Crystal  Space group  measured  Method  Remark  Formation energy from the elements [eV per atom]
tetragonal WGa  I4₁/amd  -  r²SCAN  -  0.47
hexagonal UFeAl  P6̄2m  formation enthalpy -74.1 kJ/mol (high-temperature calorimetry)  r²SCAN  doubtful  -0.13
hexagonal HfCuSi  P6₃/mmc  -  optB86b-vdW  doubtful: it includes the strain energy of another functional's geometry  -0.55
tetragonal In₄MnPd₅  P4/mmm  -  LDA  not the ground state; doubtful: it includes the strain energy of another functional's geometry  -0.39